Computed values

Compound	System	Method	Remark	Result
reaction Ru(MeCp)* + H* → Ru* + MeCpH* on Ru(0001)	MeCpH: 1-methylcyclopentadiene	rev-vdW-DF2	this method puts whole depositions too far uphill	energy of reaction with all species adsorbed separately 0.70 eV
SiH$_{2}$F$_{2}$(a) → SiH$_{2}$F(a) + F(a) on the Mo(110) facet	-	optB88-vdW//rev-vdW-DF2	not checked against measurements	energy of reaction with all species adsorbed separately 0.03 eV
methylated amorphous SiO$_{2}$ as a model for SiOCH, with 2.8 Si–CH$_{3}$ nm⁻² and 1.4 OH nm⁻²	reaction O-H* + Ru(C6H6)(chd) → O-Ru(C6H6)(chd·H)* (Ru(C6H6)(chd) = (benzene)(1,3-cyclohexadiene)ruthenium) at a full inhibitor layer of bis(dimethylamino)dimethylsilane (bound by SiMe2(NMe2)2 + H* → SiC4H12N* + C2H7N; 0.7 per nm²), slab cell with a surface area of 1.45 nm²	r2SCAN+rVV10	not checked against measurements; one patch of a glass that a learned potential made; the slab may have a lower form	ΔE, separated reactants → adsorbed products -0.18 eV